DFT results

At the r2SCAN on HSE06 geometries level, Cl on the O site adjacent to Ga on the Zr site in monoclinic ZrO<sub>2</sub> in P2<sub>1</sub>/c, no. 14 (charge +1, spin 1/2, on the O site with 3 Zr at a mean 2.09 Å, about C1 symmetry, nucleus: Zr with 7 O at 2.06 to 2.37 Å, 2.11 Å from the atom with the most spin) (remark: this charge is never the stable one; the isotropic part lacks core polarization; in a test radical the isotropic part was over 25% off the all-electron value) shows a b(⁹¹Zr) (axial hf coupling, A∥ = a + 2b) of 0.42 MHz.